DFT results

| formula | symmetry | system | functional | remark | activation energy of diffusion at a fixed vacancy concentration [eV] |
|---|---|---|---|---|---|
| NbAl3 | #139 | vacancy-assisted Ag migration, on the Al sublattice, in a pair with one Al vacancy | optB86b-vdW on r²SCAN geometries | the same calculation in r2SCAN missed its lab check | 1.56 |
| NbN | #187 | vacancy-assisted Pd migration, on the Nb sublattice, in a pair with one Nb vacancy | r²SCAN | this method missed its lab check | 1.96 |
| RuTi | #221 | vacancy-assisted Re migration, on the Ru sublattice, in a pair with one Ru vacancy | optB86b-vdW on r²SCAN geometries | the same calculation in r2SCAN missed its lab check | 4.39 |
| TiSi | #62 | vacancy-assisted vanadium migration, on the Ti site, paired with a V_Ti, axes b < c < a | PBEsol on r²SCAN geometries | the same calculation in r2SCAN missed its lab check | 3.33 |
| Mo3Si | #223 | vacancy-assisted Pd migration, on the Mo sublattice, in a pair with one Mo vacancy | r²SCAN | this method missed its lab check; an upper bound | 1.95 |
| VN | P-6m2 | Ga migration by the vacancy mechanism, on N's site, paired with a vacancy of N | PBEsol on r²SCAN geometries | the same calculation in r2SCAN missed its lab check; a structure wasn't relaxed in its final electronic state; an upper bound | 2.72 |
| Ru2Al3 | #139 | vacancy-assisted Cu migration, on the Al sublattice, in a pair with one Al vacancy | optB86b-vdW on r²SCAN geometries | the same calculation in r2SCAN missed its lab check; an upper bound | 0.79 |
| RuAl | #221 | vacancy-assisted Ca migration, on the Al sublattice, in a pair with one Al vacancy | optB86b-vdW on r²SCAN geometries | the same calculation in r2SCAN missed its lab check; an upper bound; the vacancy wasn't relaxed in its final electronic state | 2.81 |
| NiAl | #221 | vacancy-assisted K migration, on the Ni sublattice, in a pair with one Ni vacancy | optB86b-vdW on r²SCAN geometries | the same calculation in r2SCAN missed its lab check; may not be converged with the cell's size; an upper bound | 2.31 |
| ZrSi2 | #63 | vacancy-assisted Hf migration, substitutional on the Zr site, bound to V_Zr, lattice parameters c < a < b | r²SCAN | this method missed its lab check | 5.23 |
| RuSi | Pm-3m | Ge migration by the vacancy mechanism, on Si's site, paired with a vacancy of Si | PBEsol on r²SCAN geometries | the same calculation in r2SCAN missed its lab check | 1.90 |
| Ta2N | P-31m | Zn migration by the vacancy mechanism, on Ta's site, paired with a vacancy of Ta | RPBE on r²SCAN geometries | the same calculation in r2SCAN missed its lab check | 3.18 |